Calculated properties

the LaBS₃ (100) surface in P2₁/m (20.1 Å film) was studied in TASK, where its CBM depth below vacuum equals 3.3 eV.
The Hf_{Nb} defect (next to 13 Nb and 1 Pd) in Nb₂Pd in P4/nmm (1 in 16) was studied in PET-OMat-S (machine-learned potential), where its ΔE_sub equals 0.2 eV.
the KGeNO (100) surface in Pca2₁ (8.6 Å film) was studied in r2SCAN meta-GGA, where its CBM depth below vacuum equals 2.2 eV.
Within r2SCAN+D3(BJ)-ATM, the C_{N} defect (next to 4 Al) in Ga₄Al₃N₃P₄ in Cm (1 in 9) is found to have a ΔE_sub of 2.3 eV.
The Pd_{Cu} defect in Ag₂CuSn in P4/mmm (1 in 8) was studied in DFT (PBEsol), where its average DOS within approximately ±0.4 eV of the Fermi level equals 0.302 states/eV per atom.
Within DFT (PBEsol), Nb₅Au in P-1 is found to have an average DOS within approximately ±0.4 eV of the Fermi level of 0.924 states/eV per atom, an isotropic shear modulus μ (Hill approximation) of 54.54 GPa, an E_VRH of 149.4 GPa, a Poisson's ratio (Voigt–Reuss–Hill average) of 0.370, a polycrystalline longitudinal sound velocity of 5.020 km/s and a polycrystalline shear wave velocity of 2.281 km/s.
A neutral F interstitial in RbPb2Br5 in I4/mcm (32-atom cell, from the pure elements) was studied in r2SCAN meta-GGA, where its ΔEf equals -0.7 eV.
Within r2SCAN meta-GGA, the Ge_{Bi} defect in NaBi₂ in Fd-3m (1 in 16) is found to have an a of 9.267 Å, a mean distance between the dopant and its 6 nearest neighbours of 3.115 Å and a relative change in mean atomic volume of -2.152 %.